Simulation summary

cubic ReCo₇Pd₂₄ (space group Pm3̄m), (210) facet by r2SCAN => surface energy 1.91 J/m²
cubic Zn₄Te₃Se (space group P4̄3m) by r2SCAN => magnetic moment 0.00 μB per atom
Mg2IrSi (space group P63/mmc), (0001) surface by r2SCAN => surface energy 0.89 J/m²
monoclinic Sr₂Pd₂Sb (space group C2/c), (201) facet by r2SCAN+rVV10 => surface energy 0.91 J/m²
hexagonal Sc₆MnSb₂ (space group P6̄2m) by r2SCAN => density 4.59 g/cm³, energy above competing phases -22 meV/atom, cohesive energy 4.25 eV/atom, states at Fermi level 0.47 per eV per atom
scheelite-type PrAsO₄, (001) facet, sites: 1 by the study of adsorption in the RPA (on RPBE's orbitals and r2SCAN's structures) => adsorption energy of H in the RPA 1.05 eV
orthorhombic Sc₅As₃ (space group Pnma) by r2SCAN+rVV10 => density 4.76 g/cm³, energy above competing phases -7 meV/atom, cohesive energy 5.05 eV/atom, states at Fermi level 0.70 per eV per atom
tetragonal CaGeN₂ (space group I4̄2d) by r2SCAN+rVV10 => elongation of the equilibrium shape 1.03, flatness of the equilibrium shape 1, share of the equilibrium shape on its main form of face 32 %, mean surface energy of the equilibrium shape 1.77 J/m², formation energy of a 5 nm particle -0.685 eV per atom, sphericity of the equilibrium shape 0.94